When Be2Ni2Pd in P4/mmm, No. 123 is calculated with r2SCAN, the calculated band gap is 0.0 eV.

We ran r2SCAN on FO5RhV2 in Pmn2_1, No. 31 and found that its formation energy ΔEcp relative to the most competing phases is 25 meV/atom and its density of states at the Fermi energy is 0.08 per eV per atom.

We ran r2SCAN on CuFOTl in Ima2, No. 46 and found that its calculated band gap is 0.0 eV.

When YNiBC in P4/nmm is calculated with PBE, the cell volume per atom is 12 A^3/atom.

We ran HSEsol on LiRbS4Zn3 in R3m, No. 160 and found that its enthalpy of formation is -1.1 eV per atom.

When CuF3 in P6/mmm is calculated with r2SCAN, the crystallographic density Dx is 3.61 g cm⁻³ and the cohesive energy is 3.26 eV per atom.

We ran HSE06 on K4CdAs2 in R-3m and found that its calculated minimum direct band gap is 1.37 eV.

We ran r2SCAN+rVV10 on AgGdS3Sr in C2/m, No. 12 and found that its crystallographic density Dx is 5.27 g cm⁻³, its formation energy ΔEcp relative to the most competing phases is 37 meV/atom and its cohesive energy is 4.93 eV per atom.

We ran r2SCAN on AlMgY in F-43m, No. 216 and found that its enthalpy of formation is -0.1 eV per atom.

We ran r2SCAN on Ba3I3Rh in I4_132, No. 214 and found that its cell volume per atom is 44 A^3/atom.

When CsF6MnNi in Imma, No. 74 is calculated with r2SCAN, the enthalpy of formation is -2.8 eV per atom.

We ran PBE on Mg4O5Pd in R-3m, No. 166 and found that its maximum local magnetic moment is 1.19 Bohr magnetons, its volume magnetization μ0M is 0.23 T and its min(E_non-FM) − EFM is 0.0 meV per magnetic atom.

When sodium silanide (NaSiH3) in Pnma, No. 62 is calculated with r2SCAN, the enthalpy of formation is -0.1 eV per atom.

When C4MoTiW2 in P6_3/mmc, No. 194 is calculated with r2SCAN, the crystallographic density Dx is 11.35 g cm⁻³, the formation energy ΔEcp relative to the most competing phases is 8 meV/atom, the cohesive energy is 7.48 eV per atom and the density of states at the Fermi energy is 0.15 per eV per atom.

When CeCrO6Ta in Cm, No. 8 is calculated with PBE, the crystallographic density Dx is 6.53 g cm⁻³, the formation energy ΔEcp relative to the most competing phases is 21 meV/atom and the cohesive energy is 6.71 eV per atom.

We ran PET-MAD, anharmonic (SCPH), on a structure that the potential relaxed and DFT didn't on lithium orthothiophosphate (Li3PS4) in P-43m, No. 215 (temperature: 300) and found that its static frequency of the softest supercell mode at 300 K from SCPH with an MLIP is 30 1/cm, its static frequency of the softest cell-doubling mode at 300 K (SCPH, machine-learned potential) is 30 1/cm, its σ^A(300 K) from SCPH using an ML potential is 0.26, its SCPH phonon free energy at 300 K using a machine learning interatomic potential is 13.4 meV/atom and its onset temperature of phonon stability (SCPH, ML potential) is 0.0 K.